An O atom (bonded to 1 In, 1 Ga and 2 Zn; 2.82 Å from the defect) at an O vacancy (charge 0; the missing O was bonded to 1 In, 1 Ga and 1 Zn; nearest metals Ga at 1.5 Å, In at 1.9 Å, Zn at 3.0 Å, Zn at 3.4 Å and Zn at 3.7 Å) in low-density amorphous InGaZnO4 (5.24 g/cm³) was studied in LAK on r²SCAN geometries (remark: such values missed their lab check; a learned potential made the glass), where its nuclear quadrupole coupling constant C_Q of ¹⁷O equals 0.86 MHz.